{"formula": "pristine monoclinic HfO2(-111)", "case": "surface Hf atom (bonded to 6 O, and to S of the adsorbate; 1.3 Å below the adsorbate-free surface's top heavy atom) beside reacted EtSH (split into C2H5S (on Hf) and H (on O)), coverage 0.76 × 10¹⁴ cm⁻²", "xc": "PBEsol ΔSCF on r²SCAN+rVV10 geometries", "remark": "its lab check passed, but had no case like this; other products may be lower; less sure for a transition metal in a compound", "Hf 4f7/2 relative binding energy (substrate line set to zero) [eV]": -0.17}